First-principles data

zinc-blende ZnTe
functional: r2SCAN+rVV10
calculated Kane energy at the minimum direct band gap: 15.08 eV
calculated absorption onset relative to the band gap: 0.05 eV

Al₂Ti₃S₆Cl₆ in P3̄1m, no. 162
functional: r2SCAN+D4
calculated Kane energy at the minimum direct band gap: 2.03 eV

Ca₃BiSb in R3̄, no. 148
functional: DFT (r2SCAN)
calculated Kane energy at the minimum direct band gap: 2.99 eV
calculated absorption onset relative to the band gap: 0.12 eV

BaAlSiH in P3m1
functional: DFT (r2SCAN)
calculated Kane energy at the minimum direct band gap: 1.07 eV
calculated absorption onset relative to the band gap: 0.43 eV

β-gallium monoselenide in P6₃/mmc, no. 194
functional: DFT (r2SCAN)
calculated Kane energy at the minimum direct band gap: 3.23 eV
calculated absorption onset relative to the band gap: 0.68 eV

CsMoAsO6 in Ima2
functional: DFT (r2SCAN)
calculated Kane energy at the minimum direct band gap: 0.29 eV

SrAl₂P₂ in P6₃/mmc, no. 194
functional: DFT (r2SCAN)
calculated Kane energy at the minimum direct band gap: 4.98 eV

LiICl₂ in R3̄m, no. 166
functional: r2SCAN+rVV10
calculated Kane energy at the minimum direct band gap: 0.00 eV

NaCuTiS3 in Pnma
functional: DFT (r2SCAN)
calculated Kane energy at the minimum direct band gap: 0.00 eV

K₃Cu₃P₂ in R3̄m, no. 166
functional: DFT (r2SCAN)
calculated Kane energy at the minimum direct band gap: 0.07 eV

rock-salt BaO in Fm-3m, gap: HSE06, wavelength: 589, thickness: 500
functional: r2SCAN+rVV10
calculated Kane energy at the minimum direct band gap: 0.00 eV

P4S5 in P21/m
functional: r2SCAN+rVV10
calculated Kane energy at the minimum direct band gap: 0.25 eV